DFT results

At the PBE0-D3(BJ)//ωB97X-D3(BJ) level, the product complex for the gas-phase ligand-exchange reaction SnCl2 + GeH4 → SnHCl + GeH3Cl (spin multiplicity 1) (remark: not checked against measurements) shows a 298 K enthalpy referenced to the isolated reactants of 42.8 kJ mol⁻¹. According to ωB97M-V//ωB97X-D3(BJ), the reactant complex of the gas-phase protolysis Sc(MeCp)3 + N2H4 → Sc(NH2NH)(MeCp)2 + MeCpH (singlet; MeCpH: 1-methylcyclopentadiene) (remark: not checked against measurements) has a 298 K enthalpy referenced to the isolated reactants of -60.4 kJ mol⁻¹. According to r2SCAN-D4//ωB97X-D3(BJ), the product complex for the gas-phase ligand-exchange reaction Ta(CH3O)5 + Al(CH3)3 → Ta(CH3O)4(CH3) + Al(CH3O)(CH3)2 (spin multiplicity 1) (remark: not checked against measurements) has a 298 K enthalpy referenced to the isolated reactants of -181.6 kJ mol⁻¹. According to r2SCAN-D4//ωB97X-D3(BJ), the reactant complex of the gas-phase ligand exchange Al(CH3CH(CH3)O)(CH3)2 + SiCl(CH3)3 → Al(CH3)2Cl + Si(CH3)3(OCH(CH3)2) (spin multiplicity 1) (remark: not checked against measurements) has a 298 K enthalpy referenced to the isolated reactants of -39.5 kJ mol⁻¹. According to r2SCAN-D4//ωB97X-D3(BJ), the product complex for the gas-phase ligand-exchange reaction MoO2F2 + BCl3 → MoO2ClF + BCl2F (spin multiplicity 1) (remark: not checked against measurements) has a 298 K enthalpy referenced to the isolated reactants of -64.5 kJ mol⁻¹. At the ωB97M-V//ωB97X-D3(BJ) level, the product complex of the gas-phase ligand exchange RuF5 + SiH3N(CH3)2 → Ru(N(CH3)2)F4 + SiH3F (spin quartet) (remark: not checked against measurements) shows a 298 K enthalpy referenced to the isolated reactants of -256.1 kJ mol⁻¹. At the PW6B95-D3(BJ)//ωB97X-D3(BJ) level, the reactant complex of the gas-phase oxidative addition MoCp2 + GeH4 → MoH(GeH3)Cp2 (spin multiplicity 3) (remark: not checked against measurements) shows a 298 K enthalpy referenced to the isolated reactants of -12.6 kJ mol⁻¹. At the PW6B95-D3(BJ)//ωB97X-D3(BJ) level, the product complex of the gas-phase ligand exchange Ir(hfac)(CO)2 + SiH3N(CH3)2 → Ir(N(CH3)2)(CO)2 + SiH3OC(CF3)(CHC(CF3)(O)) (singlet; hfac: hexafluoroacetylacetonate) (remark: not checked against measurements) shows a 298 K enthalpy referenced to the isolated reactants of -30.1 kJ mol⁻¹. According to PBE0-D3(BJ)//ωB97X-D3(BJ), the product complex for the gas-phase ligand-exchange reaction MoH(O)2F + SiH4 → MoH2(O)2 + SiH3F (spin multiplicity 1) (remark: not checked against measurements) has a 298 K enthalpy referenced to the isolated reactants of 4.5 kJ mol⁻¹. At the ωB97M-V//ωB97X-D3(BJ) level, the reactant complex of the gas-phase reaction Al(CH3CH(CH3)O)(CH3)2 + SiCl(OSiH3)3 → Al(CH3CH(CH3)O)(CH3)Cl + Si(CH3)(OSiH3)3 (singlet; second reactant: a molecular model of a chloride; surface modeled: silica) (remark: not checked against measurements) shows a 298 K enthalpy referenced to the isolated reactants of -95.2 kJ mol⁻¹. According to PW6B95-D3(BJ)//ωB97X-D3(BJ), an intermediate species in the vapor-phase ligand exchange of CuI with TiCl4 producing CuCl and TiCl3I (S = 0, new bonds formed and old bonds not yet broken) (remark: not checked against measurements) has a 298 K enthalpy referenced to the isolated reactants of -55.0 kJ mol⁻¹. At the PW6B95-D3(BJ)//ωB97X-D3(BJ) level, the reactant complex of the gas-phase abstraction Ti(CH3CH(CH3)O)4 + H → Ti(CH3CH(CH2)O)(CH3CH(CH3)O)3 + H2 (spin multiplicity 2) (remark: not checked against measurements) shows a 298 K enthalpy referenced to the isolated reactants of -1.1 kJ mol⁻¹. According to PBE0-D3(BJ)//ωB97X-D3(BJ), the reactant complex of the gas-phase protolysis Ti(OH)Br3 + H2O → Ti(OH)2Br2 + HBr (singlet) (remark: not checked against measurements) has a 298 K enthalpy referenced to the isolated reactants of -33.6 kJ mol⁻¹. At the r2SCAN-D4//ωB97X-D3(BJ) level, the product complex of the gas-phase protolysis Mo(CH2CHCH2)Cp(CO)2 + H2O2 → Mo(OOH)Cp(CO)2 + CH3CHCH2 (singlet) (remark: not checked against measurements) shows a 298 K enthalpy referenced to the isolated reactants of -31.6 kJ mol⁻¹. At the ωB97M-V//ωB97X-D3(BJ) level, the reactant complex of the gas-phase protolysis RuO(NH2)2F2 + NH3 → RuO(NH2)3F + HF (singlet) (remark: not checked against measurements) shows a 298 K enthalpy referenced to the isolated reactants of -24.8 kJ mol⁻¹. At the ωB97M-V//ωB97X-D3(BJ) level, the encounter complex for gas-phase conversion of Al(CH3)2Cl and TiCl4 into Al(CH3)Cl2 and Ti(CH3)Cl3 by ligand exchange (spin multiplicity 1) (remark: not checked against measurements) shows a 298 K enthalpy referenced to the isolated reactants of -47.4 kJ mol⁻¹.